{"compound": "single Sr atom on freestanding graphene with a double vacancy", "system": "at its adsorption site", "method": "r2SCAN+rVV10", "remark": "this method missed its lab check", "distance from the sheet's mid-plane [Å]": 1.93}
{"compound": "NiSi", "space_group": "Pnma", "system": "Zn on Si's site", "method": "optB86b-vdW on r2SCAN geometries", "remark": "not checked against measurements", "defect formation energy of dissolved Zn, chemical potentials fixed by bulk Zn and bulk Si [eV]": 0.47}